Calculated properties

wurtzite GaN, v_N-B_Ga, charge +1, C3v symmetry, local vibrational mode: the 3rd highest of 5, mostly of atoms other than the defect's B, 2-fold degenerate, in a phonon gap | HSE06 at r2SCAN's lattice (remark: its lab check passed, but had no case like this) | harm. freq.: 482 cm⁻¹
amorphous SiO2 with 4.1 OH per nm², band of the Si-O stretch of OH bonded to Si (the higher in wavenumber of 2 such; one mode per cell) at the reacting site before the step O-H* + O-HfI3* → (O)2HfI2* + HI (earlier: HfI4 binds at O-H and loses I as HI), 1.5 nm² cell | rev-vdW-DF2 (remark: such values missed their lab check in r2SCAN+rVV10; one small patch, and a learned potential made the glass) | harm. freq.: 1026 cm⁻¹
tetragonal HfO₄Si [I4₁/amd, no. 141], Hᵢ-La_Hf, charge 0, C1 symmetry, local vibrational mode: the 3rd highest of 4, in a phonon gap | r2SCAN (remark: its lab check passed, but had no case like this) | harm. freq.: 772 cm⁻¹ | harmonic vibrational frequency (96-site supercell, single k-point): 792 cm⁻¹ | harmonic frequency with the defect's H replaced by D: 754 cm⁻¹ | ω_harm (¹⁶O→¹⁸O, one O at 0.99 Å from defect H): 760 cm⁻¹
hydroxyl-covered monoclinic HfO₂(001) with 7.6 bridged OH groups per nm², band of the bend of OH bonded to two Hf (the 2nd highest in wavenumber of 3 such; 3 modes per cell) at the reacting site after the step O-H* + O-MoO2Cl* → (O)2MoO2* + HCl (earlier: MoO2Cl2 binds at O-H and loses Cl as HCl), A_cell = 1.1 nm² | r2SCAN+rVV10 (remark: such values missed their lab check in r2SCAN+rVV10; the product may have lower forms) | intensity-weighted mean harmonic frequency: 755 cm⁻¹ | harmonic frequency with H replaced by D: 552 cm⁻¹
Ge(110) with adsorbed H covering the rest of the surface, band of the bend of GeH bonded to three Ge (2 modes per cell) beside the reacting site before the step SiH4(g) → SiH3* + H* (at two bonded surface atoms (bare Ge and bare Ge)), A_cell = 1.4 nm² | r2SCAN+rVV10 | intensity-weighted mean harmonic frequency: 579 cm⁻¹ | harmonic frequency with H replaced by D: 413 cm⁻¹
zinc-blende ZnS [F-43m], interstitial H, charge +1, C3v symmetry, local vibrational mode: the highest of 4 found about its light atoms, mainly a stretch of S-H | r2SCAN | harm. freq.: 2646 cm⁻¹ | harmonic vibrational frequency (64-site supercell, single k-point): 2655 cm⁻¹ | harmonic frequency with the defect's H replaced by D: 1898 cm⁻¹ | harmonic wavenumber ω for ³⁴S labelling of a single ³²S site at a distance of 1.34 Å from the defect H atom: 2644 cm⁻¹
cuprite (Cu₂O), v_O-N_O, charge 0, Cs but nearly C2v symmetry, local vibrational mode: the highest of 3 | HSE06 at r2SCAN's lattice (remark: its lab check passed, but had no case like this) | harm. freq.: 720 cm⁻¹
orthorhombic N₂OSi₂ [Cmc2₁, no. 36], v_O-Al_Si, charge -1, C1 symmetry, local vibrational mode: the highest of 2, mostly of atoms other than the defect's Al, in a phonon gap | r2SCAN (remark: its lab check passed, but had no case like this) | harm. freq.: 867 cm⁻¹
hydroxylated bixbyite-type In₂O₃(111) (3.4 bridging OH nm⁻²), band of the antisymmetric Hf-Cl stretch of Cl bonded to Hf (mixed with the antisymmetric In-O stretch of O bonded to Hf and three In; the higher in wavenumber of 2 such; one mode per cell) at the reacting site after the step O-H* + HfCl4 → O-HfCl3* + HCl, A_cell = 1.8 nm² | rev-vdW-DF2 (remark: such values missed their lab check in r2SCAN+rVV10; noisy force constants; the product may have lower forms; less sure, as it couples to atoms that were held) | harm. freq.: 360 cm⁻¹
2H-Se₂W, P_Se-Cl_Se, 2H polytype, at the measured lattice, charge 0, C3v symmetry, local vibrational mode: the highest of 2 | RPBE | harm. freq.: 375 cm⁻¹
hydroxylated monoclinic ZrO2(-111), with 4.5 bridging OH per nm², band of the Hf-Cl stretch of Cl bonded to Hf (one mode per cell) at the reacting site before the step O-HfCl3* + H2O → O-HfCl2(OH)* + HCl (earlier: HfCl4 binds at O-H and loses Cl as HCl), 1.3 nm² cell | r2SCAN+rVV10 (remark: such values missed their lab check in r2SCAN+rVV10; less sure, as it couples to atoms that were held) | harm. freq.: 343 cm⁻¹ | harmonic frequency with H replaced by D: 341 cm⁻¹
bare Ir(111), band of the rock of CH3 bonded to Ga (the 3rd highest in wavenumber of 3 such; one mode per cell) at the reacting site after the step GaMe3 → GaMe2* + Me*, 1.0 nm² cell | PBEsol (remark: such values missed their lab check in r2SCAN+rVV10; the product may have lower forms) | harm. freq.: 613 cm⁻¹
(0001) surface of β-Si₃N₄ bearing 6.0 NH₂ and 6.0 NH per square nanometer, band of the antisymmetric N-H stretch of hydrogen-bonded NH2 bonded to Hf and Si (one mode per cell) at the reacting site after the step N-HfCl3* + N2H4 → N-HfCl2(NHNH2)* + HCl (earlier: HfCl4 binds at N-H and loses Cl as HCl), A_cell = 1.5 nm² | PBEsol (remark: such values missed their lab check in r2SCAN+rVV10; the product may have lower forms) | harm. freq.: 3403 cm⁻¹
rutile O₂Sn [P4₂/mnm, no. 136], v_O-N_O, charge +1, Cs but nearly C2v symmetry, local vibrational mode: the only one | RPBE at r2SCAN's lattice (remark: its lab check passed, but had no case like this) | harm. freq.: 818 cm⁻¹
α-CaF₂, point defect Hᵢ, charge +1, D2h symmetry, local vibrational mode: the highest of 3, an asymmetric F-H-F stretch | RPBE at r2SCAN's lattice (remark: rough, as the stretch pulls hard on its neighbours) | harm. freq.: 1717 cm⁻¹
InGaZnO₄ (amorphous, surface OH: 6.9 nm⁻²), band of the O-H stretch of hydrogen-bonded OH bonded to In and Zn (one mode per cell) at the reacting site after the step O-H* + O-AlMe2* → (O)2AlMe* + CH4 (earlier: AlMe3 monomer binds at O-H and loses Me as CH4), A_cell = 1.2 nm² | PBEsol (remark: such values missed their lab check in r2SCAN+rVV10; one small patch, and a learned potential made the glass; another conformer than in r2SCAN+rVV10; the product may have lower forms) | harm. freq.: 3389 cm⁻¹
Si(001)-(2×1) slab with the remaining surface sites passivated by hydrogen, band of the bend of GeH bonded to Ge and two Si (2 modes per cell) at the reacting site after the step Ge2H6(g) → Ge2H5* + H* (at the two atoms of one dimer (bare Ge and bare Ge)), A_cell = 2.4 nm² | r2SCAN+rVV10 (remark: the product may have lower forms) | intensity-weighted mean harmonic frequency: 566 cm⁻¹ | harmonic frequency with H replaced by D: 404 cm⁻¹
zinc-blende AsGa, point defect Li_Ga, charge -2, Td symmetry, local vibrational mode: the only one, 3-fold degenerate | HSE06 at r2SCAN's lattice | harmonic vibrational frequency (64-site supercell, single k-point): 454 cm⁻¹
hydroxylated α-Al₂O₃(0001) surface with 15.3 bridging OH groups per nm², band of the bend of OH bonded to two Al (the 3rd highest in wavenumber of 4 such; 2 modes per cell) at the reacting site before the step Ru(chd)(CO)3 → Ru(chd)(CO)2* + CO (chd = 1,3-cyclohexadiene), A_cell = 1.4 nm² | rev-vdW-DF2 (remark: such values missed their lab check in r2SCAN+rVV10; less sure, as it couples to atoms that were held) | intensity-weighted mean harmonic frequency: 793 cm⁻¹
zinc-blende GaP [F-43m], O on P's site next to interstitial H, charge +2, Cs symmetry, local vibrational mode: the highest of 4, mainly a stretch of O-H | r2SCAN | harm. freq.: 3579 cm⁻¹ | harmonic vibrational frequency (64-site supercell, single k-point): 3592 cm⁻¹ | harmonic frequency with the defect's H replaced by D: 2605 cm⁻¹ | harmonic LVM frequency with the defect's ¹⁶O replaced by ¹⁸O: 3568 cm⁻¹
bare Rh(111) surface, band of the symmetric C-H stretch of CH3 bonded to In (2 modes per cell) at the reacting site after the step InMe3 → InMe2* + Me*, A_cell = 1.0 nm² | rev-vdW-DF2 (remark: such values missed their lab check in r2SCAN+rVV10; the product may have lower forms) | intensity-weighted mean harmonic frequency: 2940 cm⁻¹
cubic BAs [F-43m], C on As's site next to Si on B's site, charge 0, C3v symmetry, local vibrational mode: the 5th highest of 9, in a phonon gap | r2SCAN (remark: its lab check passed, but had no case like this) | harm. freq.: 582 cm⁻¹ | harmonic frequency with ¹³C substituted for ¹²C at the defect C atom: 581 cm⁻¹ | harmonic vibrational frequency with silicon-30 substituted for the defect's silicon-28 atom: 580 cm⁻¹
4H-CSi [P6₃mc, no. 186], v_C-Al_Si, 4H polytype, charge -1, Cs symmetry, local vibrational mode: the only one, mostly of atoms other than the defect's Al, in a phonon gap | HSE06 at r2SCAN's lattice (remark: its lab check passed, but had no case like this; the ground state's spin is unsure) | harm. freq.: 694 cm⁻¹
Si0.5Ge0.5(100), with OH on each dimer's Si and H on its Ge, on alternate sides of the row, band of the O-H stretch of OH bonded to Si (2 modes per cell) at the reacting site before the step O-H* + Hf(NMe2)4 → O-Hf(NMe2)3* + HNMe2, 1.2 nm² cell | PBEsol (remark: one random arrangement of the alloy) | intensity-weighted mean harmonic frequency: 3694 cm⁻¹
hydroxyl-terminated hexagonal La₂O₃(0001) with a surface OH density of 10.0 nm⁻², band of the bend of OH bonded to three La (mixed with the bend of OH bonded to two La; the 2nd highest in wavenumber of 4 such; one mode per cell) at the reacting site before the step O-H* + HfCl4 → O-HfCl3* + HCl, A_cell = 1.2 nm² | r2SCAN+rVV10 (remark: such values missed their lab check in r2SCAN+rVV10; one of several forms of this termination) | harm. freq.: 668 cm⁻¹ | harmonic frequency with H replaced by D: 488 cm⁻¹
B1 MgO, v_Mg-B_Mg, charge -1, Cs symmetry, local vibrational mode: the 2nd highest of 4 | PBEsol at r2SCAN's lattice (remark: its lab check passed, but had no case like this) | harm. freq.: 1032 cm⁻¹
bare Mo(110) surface, band of the twist of CH2 bonded to C and three Mo (mixed with the antisymmetric deformation of CH3 bonded to C; rock of CH3 bonded to C; one mode per cell) at the reacting site after the step ZnEt2 → ZnEt* + Et*, A_cell = 1.1 nm² | r2SCAN+rVV10 (remark: such values missed their lab check in r2SCAN+rVV10; the product may have lower forms) | harm. freq.: 1167 cm⁻¹ | harmonic frequency with H replaced by D: 896 cm⁻¹
OH/H-terminated AlN(101̄0) (one OH on each surface Al, one H on each surface N), band of the O-H stretch of weakly hydrogen-bonded OH bonded to Al (4 modes per cell) at the reacting site before the step O-H* + HfCl4 → O-HfCl3* + HCl, A_cell = 0.9 nm² | PBEsol | intensity-weighted mean harmonic frequency: 3615 cm⁻¹
diamond (C), Cᵢ-S_C, charge +2, C1 symmetry, local vibrational mode: the 3rd highest of 3 found about its light atoms, mostly of atoms other than the defect's C | r2SCAN | harm. freq.: 1502 cm⁻¹ | harmonic frequency with ¹³C substituted for ¹²C at the defect C atom: 1498 cm⁻¹
zinc-blende InP [F-43m], B on In's site next to interstitial H, charge +1, C3v symmetry, local vibrational mode: the 5th highest of 10, mostly of atoms other than the defect's H and B | r2SCAN | harm. freq.: 369 cm⁻¹ | mode wavenumber in the harmonic approximation (defect B as B-10 rather than B-11): 369 cm⁻¹
bare Ru(0001) surface, band of the bend of NH bonded to three Ru (mixed with the in-plane vibration of H bonded to three Ru; 2 modes per cell) at the reacting site after the step NH2* → NH* + H* (earlier: NH2 is adsorbed alone), A_cell = 1.0 nm² | rev-vdW-DF2 (remark: such values missed their lab check in r2SCAN+rVV10; the product may have lower forms) | intensity-weighted mean harmonic frequency: 714 cm⁻¹
cubic O₃Sc₂, Hᵢ-F_O, charge -1, C1 symmetry, local vibrational mode: the highest of 3 | HSE06 at r2SCAN's lattice | harmonic vibrational frequency (80-site supercell, single k-point): 1450 cm⁻¹